Computed values

h-BN, C_N–C_B center, spin-1/2 center in the +1 charge state, approximate point group C2v, lattice fixed to experiment
functional: PBEsol on HSE06 geometries
net spin on all the B atoms: 0.04 electrons
net spin on all the C atoms: 0.42 electrons
net spin on all the N atoms: 0.54 electrons